## CO2* → CO* + O* on Ru(10-15) precovered with 8.9 O/nm², 1.35 nm² surface supercell
harmonic transition-state theory on r2SCAN+rVV10//rev-vdW-DF2 results
remark: the same calculation in rev-vdW-DF2 missed its lab check on clean surfaces' barriers; the barrier may be too high, as the path starts above the reactants' lowest state; the layer rearranges into a higher form than its reference, and a lower one may exist; the search may have missed a lower arrangement of the layer
log₁₀ of the forward rate constant kf (s⁻¹) at 200 °C: 0.8
log₁₀ of the forward rate constant kf (s⁻¹) at 300 °C: 2.7
log₁₀ of the forward rate constant kf (s⁻¹) at 400 °C: 4.0
log10(sr) at 300 °C, with sr the reactive sticking coefficient without blocking by the layer: -7.7

## surface reaction AlHCl2_ads → AlHCl_ads + Cl_ads on CoAl(110), Al/Co termination
harmonic transition-state theory on rev-vdW-DF2 results
remark: this method missed its lab check on barriers
log₁₀ of the forward rate constant kf (s⁻¹) at 200 °C: 11.1
log₁₀ of the forward rate constant kf (s⁻¹) at 300 °C: 11.3
log₁₀ of the forward rate constant kf (s⁻¹) at 400 °C: 11.5
log10(k_rev/s⁻¹) at 300 °C, per site at unit coverages: 8.8
log10 of the reactive uptake coefficient per gas-surface collision at T = 300 °C: 0.0